Calculated properties

Formula & Space group & System & Method & Remark & Formation energy per atom [eV/atom] & observed \\
\hline
trigonal Sr$_2$YO$_3$ & P-3m1 & P-3m1 ordered phase, 17% dissimilar pairs & r2SCAN & - & -2.98 & - \\
rhombohedral VWZr$_2$C$_4$ & R-3m & - & N12 & - & -0.51 & - \\
orthorhombic Ti$_6$GaSn & Pmm2 & - & OFR2 & doubtful: it includes the strain energy of another functional's geometry & -0.31 & - \\
rhombohedral Nb$_2$W$_5$ & R-3m & - & PET-OMat-S (machine-learned potential) & - & -0.04 & - \\
MgZn3Cd6S2Te8 & P1 & - & HSE06 & - & -0.67 & - \\
GeSb4STe6 & P-3m1 & - & OFR2 & doubtful: it includes the strain energy of another functional's geometry & -0.14 & - \\
rhombohedral Al$_4$N$_2$PSb & R3m & - & PET-OMat-S (machine-learned potential) & doubtful: it includes the strain energy of another functional's geometry & -0.54 & - \\
monoclinic Al$_4$Te$_3$O$_3$ & Cm & - & MACE-MPA-0 (machine-learned potential) & - & -1.56 & - \\
triclinic FeMn$_3$Pt$_3$ & P1 & - & PBEsol & - & -0.14 & - \\
cubic Tl$_2$SnI$_6$ & Fm-3m & - & WC & doubtful: it includes the strain energy of another functional's geometry & -0.58 & - \\
tetragonal ScZr$_3$Cu$_4$ & I4/mmm & I4/mmm ordered phase, 50% dissimilar pairs & PET-OMat-S (machine-learned potential) & - & -0.15 & - \\
rhombohedral Ni$_2$RuAl$_4$ & R3m & - & PBEsol & - & -0.20 & - \\
rhombohedral Ti$_2$Al$_3$Ru$_3$ & R-3m & - & BEEF-vdW & - & -0.41 & - \\
rutile NbO$_2$ & - & - & PBEsol & - & -2.62 & formation enthalpy = -2.75 eV/atom (rutile type) \\
orthorhombic Ca$_3$PbSe$_4$ & Imma & - & HSE06 & - & -1.80 & - \\
Ta2Nb2VC5 & R3m & - & r2SCAN & - & -0.67 & - \\
hexagonal Y$_3$AuZn$_2$Al$_3$ & P-62m & - & WC & doubtful: it includes the strain energy of another functional's geometry & -0.63 & - \\
orthorhombic Hf$_3$Ni & Cmcm & - & BEEF-vdW & doubtful: it includes the strain energy of another functional's geometry & -0.23 & - \\
Ga3B3As4Bi2 & P3m1 & - & r2SCAN & - & 0.22 & - \\
LiCu3 & Pm-3m & - & OFR2 & - & -0.01 & - \\
RuCo2Ni2 & C2/m & - & PET-OMat-S (machine-learned potential) & - & 0.10 & - \\
orthorhombic Ca$_2$Ti$_2$S$_3$O$_3$ & Fmm2 & - & LDA & doubtful: it includes the strain energy of another functional's geometry & -2.70 & - \\
triclinic CuAgAl$_2$Te$_4$ & P1 & - & LDA & - & -0.18 & - \\
VPt4SSe9 & P3m1 & - & r2SCAN+rVV10 & - & -0.53 & - \\